Computed values

diamond cubic Si (Fd-3m), Fe_Si defect, charge -1, spin 5/2, about Td symmetry, nucleus: Si with 4 Si at 2.35 to 2.36 Å, 7.7 Å from the atom with the most spin, mean of 12 alike by PBEsol on HSE06 geometries (remark: not a gapped ground state in this method) → net spin on the atom (in its Voronoi cell) 0.010 electrons
interstitial F in a-InGaZnO4 cooled at a rate of 270 K ps⁻¹, q = -1, Ga–F–In bridging fluoride, 2.06 Å to Ga and 2.21 Å to In by r2SCAN meta-GGA (remark: a learned potential made the glass) → highest harmonic wavenumber of the defect's atoms, with the host held 337 cm-1, Bader charge of that F -0.81 e
[In(H2O)6]³⁺(aq) + S2O3²⁻(aq) ⇌ [In(S2O3)(H2O)5]⁺(aq) + H2O, ligand, in any protonation state: thiosulfate by PBE0-D3(BJ)/SMD//B3LYP-D4 with 12 explicit outer waters (remark: the same calculation in ωB97M-V/SMD missed its lab check; the method's mean absolute error on like measurements is 2.2 log units; a structure keeps a stray imaginary mode) → log10 of the binding constant at 25 °C 6.0
threefold-coordinated Ga atom with one dangling bond and three N neighbours, near the interface between Al2O3 and Al0.25Ga0.75N(0001), 0.9 Å into the Al0.25Ga0.75N from interface 1, the Ga face, (0001), of Al0.25Ga0.75N against Al2O3, total charge 0, reaction: Ga-H + HF → Ga-F + H2 by HISS (remark: one path at one site in one model; an end point may not be fully relaxed; the products have a lower arrangement; not checked against measurements) → reverse barrier 0.91 eV, reaction energy (final less initial state) -0.58 eV
a-InGaZnO (In:Ga:Zn = 5:1:6), O atom (bonded to 4 Zn; 2.66 Å from the defect) at an O vacancy holding one H (charge +1; as H on metal; the missing O was bonded to 1 In, 1 Ga and 2 Zn; nearest metals Ga at 1.8 Å, Zn at 2.0 Å, In at 2.1 Å, Zn at 2.7 Å and Zn at 3.0 Å) by LAK on r2SCAN geometries (remark: such values missed their lab check; a learned potential made the glass) → quadrupole coupling C_Q of ¹⁷O -1.99 MHz
near-interface O vacancy with added NH, for a-HfO2 on a-In3GaZn2O8, within non-crystalline In3GaZn2O8, 0.5 Å from interface no. 1 by HISS (remark: one site in one model; shallow levels aren't counted; the passivant doesn't stay bonded at the defect; includes a wider rearrangement of the stack) → stable charge with the Fermi level at the VBM of amorphous In3GaZn2O8 4 e, stable charge with the Fermi level at the CBM of amorphous In3GaZn2O8 0.00 e
gas-phase dissociative electron attachment e⁻ + TeMe2 → TeMe⁻ + CH3 by CCSD(T)//ωB97X-D3(BJ) (remark: not checked against measurements) → thermochemical threshold energy at 0 K 0.52 eV
the reaction Zn(hfac)* → Zn* + hfac* on Ir(111), hfac: hexafluoroacetylacetonate by harmonic transition-state theory on rev-vdW-DF2 (remark: this method missed its lab check on barriers) → log10 of the forward rate constant in s⁻¹ (200 °C) 7.3, log10 of the forward rate constant in s⁻¹ (300 °C) 8.2, log10 of the forward rate constant in s⁻¹ (400 °C) 8.7, log10 of the backward rate constant in s⁻¹ (300 °C, per site at unit coverages) 11.2
wurtzite AlN (P63mc), O on N's site next to a vacancy of N, charge +1, spin 1/2, about Cs symmetry, nucleus: Al with 3 N at 1.87 to 1.90 Å, 3.1 Å from the atom with the most spin, mean of 2 alike by HSE06 hybrid DFT (remark: the isotropic part lacks core polarization) → isotropic ²⁷Al hyperfine coupling a 147 MHz, axial ²⁷Al hyperfine coupling b (A∥ = a + 2b) 12.7 MHz
amorphous WO3 with 4.1 OH per nm² (a model of tungsten's native oxide), reaction MoF6 → MoF5* + F*, 1.46 nm² cell by ωB97M-V//r2SCAN+rVV10 (remark: not checked against measurements; one patch of a glass that a learned potential made) → reaction energy (from the separated reactants to the adsorbed products) -1.03 eV
monoclinic AuAl (P2_1/m), off-stoichiometric, +0.2 at.% Al, cell angle beta = 92 deg by PBEsol + transition-state theory with r2SCAN vibrations (remark: the same calculation in r2SCAN missed its lab check on diffusion in compounds; a lower path may exist) → Arrhenius activation energy at 300 °C of the net-transport (not tracer) diffusivity of whole formula units (across (100)) 1.85 eV, log10 of the net-transport (not tracer) diffusivity of whole formula units in cm²/s at 100 °C (across (100)) -26.6, log10 of the net-transport (not tracer) diffusivity of whole formula units in cm²/s at 300 °C (across (100)) -17.7, log10 of the net-transport (not tracer) diffusivity of whole formula units in cm²/s at 400 °C (across (100)) -15.3
insertion reaction SiF4 + SiCl2 → SiCl2FSiF3 in the gas phase by ωB97X-D3(BJ) → reaction entropy at 298 K and 1 bar -146.0 J/(mol K), zero-point contribution to the reaction enthalpy 5.0 kJ/mol
wurtzite ZnO (P63mc), Sn on Zn's site, charge +2 by r2SCAN meta-GGA (remark: such values missed their lab check) → initial-state O 1s binding-energy shift from the perfect crystal (mean over 4 atoms 2.0 Å from the defect's centre) 1.91 eV, initial-state O 1s binding-energy shift from the perfect crystal (one atom 3.1 Å from the defect's centre) 1.05 eV
gas-phase reaction AlCl2(OSiH3) → AlCl2 + OSiH3 by ωB97M-V//PBE0-D3(BJ) (remark: not checked against measurements) → bond dissociation enthalpy at 298 K 552.8 kJ/mol, Gibbs energy of reaction at 298 K and 1 bar 507 kJ/mol, Gibbs energy of reaction at 500 K and 1 bar 473 kJ/mol, Gibbs energy of reaction at 700 K and 1 bar 440 kJ/mol
ReOF2 → ReOF + F (gas phase) by PBE0-D3(BJ)//ωB97X-D3(BJ) (remark: not checked against measurements) → bond dissociation energy at 0 K 5.39 eV
[Ru(C5H7O2)(H2O)4]²⁺ in aqueous solution, octahedral, doublet, ligand bound by 2 carbonyl O; ligand, in any protonation state: acetylacetonate by B3LYP-D4/C-PCM with no outer waters → highest harmonic wavenumber 3785 cm-1
Pca2_1 ZrO2 (011) slab in vacuum (8 cation layers), polar axis ∥ c, 1×2 cell (76 Å²), OH⁻ adsorption on the (+) face and H⁺ adsorption on the (−) face, 3 each per cell by one-shot HSE06 on r2SCAN+rVV10 orbitals and geometries (remark: not checked against measurements; it may have no barrier to the lower form; sensitive to the arrangement of H; only metastable; the k-mesh can miss a band edge) → ionisation energy (polarization's positive face) 7.08 eV, ionisation energy (polarization's negative face) 7.11 eV, electron affinity (polarization's positive face) 2.09 eV, electron affinity (polarization's negative face) 2.12 eV, theoretical band gap (counting any surface states) 4.99 eV
gaseous Zr(OMe), name: methoxozirconium by ωB97X-D3(BJ) → Zr-O distance 1.859 Å
heavily In-doped Si3Ge (P-4m2) with 1.56% substitution on the Ge sublattice (1.9×10²⁰ cm⁻³), periodically doped ordered alloy, neutral dopants in the -42m-symmetric configuration, cell held at the pristine r2SCAN size and shape by r2SCAN meta-GGA (remark: not checked against measurements) → mean nearest-neighbor distance of In 2.520 Å, displacement of In from the lattice site 0.00 Å, mean nearest-neighbor distance of the replaced atom in the undoped host 2.396 Å
NH2/NH-terminated amorphous Si3N4 (4.3 NH2/nm², 4.3 NH/nm²), reaction N-H* + Ru(tmm)(CO)3 → N-Ru(CO)3(tmm·H)* (Ru(tmm)(CO)3 = tricarbonyl(trimethylenemethane)ruthenium), 1.16 nm² supercell by optB88-vdW//r2SCAN+rVV10 (remark: not checked against measurements; its edge-sharing tetrahedra may be unusually reactive; one patch of a glass that a learned potential made; the reference surface relaxed to a lower form; the slab has a lower form) → reaction energy (from the separated reactants to the adsorbed products) -0.51 eV
4H-SiC (P6_3mc), C_i-Si_C associate, 4H polytype, charge 0, C1 symmetry, local vibrational mode: the 2nd highest of 3 by HSE06 at r2SCAN's lattice (remark: may lie within the host's longitudinal optical band) → harmonic wavenumber 1017 cm-1
dissociation of SiCl2I2⁻ into SiCl2I⁻ and I in the gas phase by ωB97M-V//ωB97X-D3(BJ) (remark: not checked against measurements) → dissociation energy at 0 K 1.33 eV
cubic Rh (Fm-3m), cleavage fracture along a (111) sheet of H_i defects, hydrogen sheet concentration 4.0/nm², equivalent to 1 in every 4 primitive planar cells, neutral supercell, split at an interlayer distance of 2.19 Å by PBEsol on rescaled r2SCAN geometries (remark: may be of another magnetic state) → change in the relaxed work of separation per H atom (its segregation energy from the crystal to the new surface, negative if it embrittles) -0.80 eV, relative change in the relaxed work of separation (from the pure crystal's) -10.5 %
(111) face of TiN with a full O adlayer, one-third H-capped, occupying the positions of the missing next N layer, surface Ti atom (bonded to 3 O, and to N of the adsorbate; 0.6 Å above the adsorbate-free surface's top heavy atom) beside intact adsorbed NH2, surface coverage 1.08 nm⁻² by r2SCAN+rVV10 (remark: an idealized termination; at best metastable, as a reacted form is lower; a bond of the surface opens) → shortest bond length Ti-O 1.80 Å, longest bond length Ti-O 1.98 Å, bond length Ti-N (to the adsorbate) 1.89 Å
CoSi2(111) without adsorbates, its outer trilayer consisting of one Co plane between two Si planes, Ta atom (in C8H24N4Ta; bonded to 4 N, and to Co and Si of the surface) of reacted Ta(NMe2)5 (split into C8H24N4Ta (on Co and Si) and C2H6N (on Si)), surface coverage 0.91 nm⁻² by RPBE ΔSCF on r2SCAN+rVV10 geometries (remark: its lab check passed, but had no case like this; its calibration, in a metal, may not carry over; other products may be lower; less sure for a transition metal in a compound) → core-level Ta 4f7/2 binding energy (from the Fermi level, calibrated to one measured line) 23.97 eV
methylated a-SiO2 (SiOCH model) with 2.8 Si-CH3 and 1.4 OH per nm², (diethylamino)trimethylsilane adsorbed, 1.45 nm² surface unit cell, gas-phase pressure of 10 Pa by transition-state theory on HSE06-D3(BJ)//r2SCAN+rVV10 (remark: not checked against measurements; one patch of a glass that a learned potential made; the slab may have a lower form) → log10 of the equilibrium fractional coverage by the intact molecule, ignoring reactions (250 °C) -6.6
reactant complex of the gas-phase reaction Hf(CH3O)3Cp + cyclo[OSiH2OSiH2OSiH2] → Hf(OSiH2OSiH2OSiH2OCH3)(CH3O)2Cp, singlet; second reactant: a molecular model of a siloxane ring of three Si; surface modeled: silica by PBE0-D3(BJ)//ωB97X-D3(BJ) (remark: not checked against measurements) → enthalpy at 298 K relative to the separated reactants -56.2 kJ/mol
V_O–F complex near the a-Al2O3/a-InGaZn4O7 interface, within non-crystalline Al2O3, 1.9 Å from interface no. 1 by HSE06 hybrid DFT (remark: one site in one model; a lower structure may be missing; not checked against measurements) → binding energy (positive if bound) relative to interstitial F 3.7 Å into the amorphous Al2O3 (Fermi level at the VBM of amorphous InGaZn4O7) 0.89 eV, binding energy (positive if bound) relative to interstitial F 3.7 Å into the amorphous Al2O3 (Fermi level at mid-gap of amorphous InGaZn4O7) 1.47 eV, binding energy (positive if bound) relative to interstitial F 3.7 Å into the amorphous Al2O3 (Fermi level at the CBM of amorphous InGaZn4O7) 1.47 eV
Si–H bond oxidation in SiF3-H by aqueous H2O2, 3 extra explicit H2O, [etchant] = 1 M, multistep oxidation pathway by ωB97M-V/SMD//B3LYP-D4 (remark: this method missed its lab check) → electronic energy of the reactant complex relative to the separated reactants -20.8 kJ/mol, electronic energy of the intermediate relative to the separated reactants (adduct) -27.5 kJ/mol, electronic energy of the second transition state relative to the separated reactants (H-O forms, Si-H breaks, O-O breaks and H transfer) 33.5 kJ/mol, electronic energy of the product complex relative to the separated reactants -502.6 kJ/mol
L12 Al3Sc Σ5 (210)[001] STGB containing Ni substituted for Sc, with 2.68 solute atoms per square nanometre by LAK + Landauer transport (remark: the same calculation in r2SCAN missed its lab check on pure metals' clean boundaries; may not be converged) → specific resistance added to the clean boundary's 0.92 fΩ m², specific resistance 2.48 fΩ m², mean electron reflection probability 58.8 %, Landauer conductance per area 0.2369 ×10¹⁵ S/m²
the reaction CH3OH* + F* → CH3O* + HF* on Mo(321) by RPBE//rev-vdW-DF2 (remark: not checked against measurements) → reaction energy (each species adsorbed separately) 0.39 eV
non-crystalline In-Ga oxide of metal composition In:Ga = 3:1, O atom (of those within 4 Å) whose 1s level changes most at interstitial H (charge -1) by HSE06 on r2SCAN geometries (remark: such values missed their lab check; a learned potential made the glass; some sites aren't minima in HSE06; some sites include a lasting rearrangement of the glass; most sites probably have a lower form) → size of the quadrupole coupling C_Q of ¹⁷O (mean over the 4 sites where it's bonded to 4 In) 2.86 MHz